Simulation summary

r2SCAN run on amorphous InGaZnO4 cooled from the melt at 3 K/ps, O atom (bonded to 1 In and 2 Ga; 3.06 Å from the defect) at an O vacancy (charge +2; the missing O was bonded to 3 In and 1 Zn; nearest metals In at 2.2 Å, In at 2.3 Å, In at 2.6 Å, Zn at 2.7 Å and Ga at 3.1 Å) (remark: such values missed their lab check; a learned potential made the glass) finished: nuclear quadrupole coupling constant C_Q of ¹⁷O = 5.82 MHz, quadrupolar asymmetry = 0.68